rhombohedral SnBiTe3 (tin bismuth telluride) (R-3)
functional: PET-OMat-S+D3(BJ) (machine-learned potential)
cell volume per atom: 34.1 Å³ per atom

BaIrRhB2 (I-4m2)
functional: PET-OMat-S (machine-learned potential)
cell volume per atom: 18.1 Å³ per atom

Li4CuNCl2 (Immm)
functional: AM05
cell volume per atom: 15.8 Å³ per atom

TaMoPt6 (P-6m2)
functional: DFT (PBEsol)
cell volume per atom: 15.2 Å³ per atom

tetragonal Ti2MoAl intermetallic (P4_2/mmc)
functional: r2SCAN meta-GGA
cell volume per atom: 15.9 Å³ per atom

monoclinic ordered PbS0.2Te0.8 (C2/m)
functional: rSCAN
cell volume per atom: 32.9 Å³ per atom

tetragonal AgSb3 (silver antimonide) (P4/mmm)
functional: SG4
cell volume per atom: 23.8 Å³ per atom

BaAsF (Cmcm), -1% biaxial strain in the (001) plane
functional: HSE06 hybrid DFT
cell volume per atom: 23.9 Å³ per atom